Calculated properties

With PET-OMat-S (machine-learned potential), we obtain for TiTaHfAl5 in P4/mmm, no. 123 a ΔEf of -0.33 eV per atom.
Calculations on LaGaOSeS in P21/m, no. 11 with r2SCAN+D3(BJ)-ATM yield a ΔEf of -2.14 eV per atom.
With PBEsol, we obtain for SrTaNO2 in I4cm a ΔEf of -2.47 eV per atom.
With LDA, we obtain for YLaInSn in F-43m, no. 216 (remark: doubtful: it includes the strain energy of another functional's geometry) a ΔEf of -0.60 eV per atom.
Calculations on Cs3OI in Pm-3m, no. 221 with TM yield a ΔEf of -1.35 eV per atom.
With optB88-vdW, we obtain for RhCo2Sn in P4/mmm a ΔEf of 0.03 eV per atom.
Calculations on ordered GaAs0.8Sb0.2 in R3m, no. 160 with revTPSS (remark: doubtful: it includes the strain energy of another functional's geometry) yield a ΔEf of -0.25 eV per atom.
Calculations on Ni3Ga2Al in P-3m1, no. 164 with SCAN yield a ΔEf of -0.53 eV per atom.
With PBEsol, we obtain for Pd3Ni3Cu2AuIn3 in P-1, no. 2 a ΔEf of -0.23 eV per atom.
With r²SCAN, we obtain for NaCuSe in P63/mmc, no. 194 a ΔEf of -0.75 eV per atom.
Calculations on ordered MgSe0.25Te0.75 in Pm, no. 6 with PET-OMat-S (machine-learned potential) yield a ΔEf of -0.96 eV per atom.
With r2SCAN+SOC, we obtain for Ta2V4N3 in C2/m a ΔEf of -1.03 eV per atom.